Calculated properties

According to DFT (r2SCAN), La₂Pd₅Ge₂ in P4/mmm, no. 123 has a ratio of absorption cross-section to particle volume for a small sphere suspended in water at wavelengths of 400 to 700 nm of 19 μm²/μm³ and a ratio of absorption cross-section to particle volume for a small sphere suspended in water at wavelengths of 700 to 1350 nm of 5.3 μm²/μm³.